Simulation summary

formula, space group, system, theory, remark, result
4H-SiC, -, "B_Si–C_i complex, 4H polytype, charge 0, Cs symmetry, local vibrational mode: the 3rd highest of 5", PBEsol at r2SCAN's lattice, -, harmonic wavenumber 1083 cm^-1
Cl_ads on free-standing monolayer puckered SnSe, -, -, r2SCAN+rVV10, not checked against measurements, binding energy of the free neutral atom to the sheet (positive if bound) 2.41 eV
amorphous InGaZnO4, -, "O atom (bonded to 1 In, 1 Ga and 1 Zn at 1.83 to 2.06 Å), defect-free, quenched sample 5", r2SCAN with semicore states, "such values missed their lab check; a learned potential made the glass; the sign means little, as η is near 1", ¹⁷O quadrupole coupling constant (C_Q) -4.54 MHz
monoclinic HfO2, P21/c, "C on O's site next to Nb on Hf's site, charge +2, at a 3-fold site of O, C1 symmetry, local vibrational mode: the only one, mainly a stretch of O-C", RPBE at r2SCAN's lattice, "its lab check passed, but had no case like this", harmonic wavenumber 960 cm^-1
clean α-Al2O3(0001) slab, -, "C atom (bonded to O and Co; one of 2 alike) of intact adsorbed CoCp(CO)2, coverage 0.73 per nm²", HSE06 ΔSCF on r2SCAN+rVV10 geometries, "its lab check passed, but had no case like this; less sure, as electrons probably drifted into a level that the hole pulls down", C 1s XPS binding energy referred to the vacuum level of the surface before adsorption and calibrated to a single measured peak 293.65 eV
CaF2, Fm-3m, "interstitial H, charge +1, atom: Ca with 8 F at 2.21 to 2.54 Å and 1 H at 2.26 Å, 2.3 Å from the defect", DFT-r2SCAN, -, QTAIM atomic charge of Ca in the ground state 1.67 e; Bader charge difference Δq of Ca (defective minus pristine crystal) -0.02 e
amorphous In-Ga oxide (In:Ga = 1:1), -, "O atom (bonded to 1 In and 2 Ga; 3.66 Å from the defect) at interstitial H (charge +1; as a hydroxyl; nearest metals In at 2.6 Å, In at 2.7 Å, Ga at 2.8 Å, In at 2.8 Å and Ga at 2.9 Å)", DFT-r2SCAN, such values missed their lab check; a learned potential made the glass, ¹⁷O quadrupole coupling constant (C_Q) 5.85 MHz; EFG asymmetry parameter η 0.25
O-site N in amorphous Ga-Zn mixed oxide ([Ga]:[Zn] = 1:1), -, "at an O site originally bonded to Ga at 1.83 Å, Ga at 1.84 Å, Zn at 1.98 Å, Fermi level at the conduction band minimum, against ½N2 and ½O2", DFT-HSE06, "a learned potential made the glass; not checked against measurements, and a related check on crystals missed; one site in one model", "E_form, charge state +1 7.12 eV; E_form, charge state -1 3.13 eV"
gaseous WO2F⁻, -, "singlet, anion of: fluorodioxotungsten", ωB97X-D3(BJ), -, Hirshfeld charge of the tungsten atom 0.24 e; Hirshfeld partial charge on each oxygen atom -0.47 e; Hirshfeld charge of the fluorine atom -0.29 e
the gas-phase ion-pair formation e⁻ + SiHEt3 → SiHEt2⁺ + C2H5⁻ + e⁻, -, -, PBE0-D3(BJ)//ωB97X-D3(BJ), not checked against measurements, "Eth (thermochemical, 0 K) 10.44 eV"
Ba-doped monoclinic Hf0.5Zr0.5O2 (P21/c) with Ba on 6.25% of cation sites and charge-compensating vacancies on 3.12% of O sites, -, "stress-free, one quasi-random Hf15Zr15Ba2O62 cell", DFT-PBEsol, -, "εr^S (static, mean) 20.0; smallest principal component of the clamped static dielectric tensor 16.6; median principal value of the static relative permittivity tensor, constant strain 21.6; largest principal static relative permittivity ε^S 21.8"
otherwise H-covered Si(110), -, "reaction GeH3CH3(g) → GeH2CH3* + H* (dissociative adsorption) at two bonded surface atoms (bare Si and bare Si), 1.25 nm² cell", transition-state theory on HSE06-D3(BJ)//r2SCAN+rVV10 with a CCSD(T) cluster correction, r2SCAN+rVV10 missed its lab check on barriers, "log10 of the reaction rate per free site in s⁻¹ from the gas at 1 Torr and 400 °C 1.1; log10 of the reaction rate per free site in s⁻¹ from the gas at 1 Torr and 600 °C 1.3; log10 of the reaction rate per free site in s⁻¹ from the gas at 1 Torr and 800 °C 1.4; log10 of the reaction rate per free site in s⁻¹ from the gas at 1 Torr and 1000 °C 1.5; log k (base 10, s⁻¹) referenced to the adsorbed state, T = 400 °C 8.7; log k (base 10, s⁻¹) referenced to the adsorbed state, T = 600 °C 9.6"